DFT results

DD-PBE0 on HSE06 geometries run on m-ZrO₂, Mn incorporated on the Zr sublattice (MnZr), charge +1, spin 2, about C1 symmetry, nucleus: O with 1 Mn at 2.05 Å and 3 Zr at 2.16 to 2.48 Å, 2.05 Å from the atom with the most spin finished: isotropic hyperfine parameter a for ¹⁷O = 0.16 MHz, ¹⁷O anisotropic hfi parameter (A∥ − a)/2 = 1.82 MHz, ¹⁷O quadrupole coupling constant = -3.43 MHz, N↑ − N↓ in the atom's Voronoi cell = -0.003 electrons
DD-PBE0 on HSE06 geometries run on rutile SnO₂, Ru incorporated on the Sn sublattice (RuSn), charge +1, spin 3/2, about D2h symmetry, nucleus: O with 3 Sn at 2.04 to 2.08 Å, 3.79 Å from the atom with the most spin, mean of 4 alike finished: isotropic hyperfine parameter a for ¹⁷O = -2.41 MHz, ¹⁷O anisotropic hfi parameter (A∥ − a)/2 = -0.58 MHz, ¹⁷O quadrupole coupling constant = 6.72 MHz, N↑ − N↓ in the atom's Voronoi cell = 0.013 electrons